## CaH2 (Fm-3m), -0.5% biaxial strain in the (001) plane
WC results
computed bandgap: 0.0 eV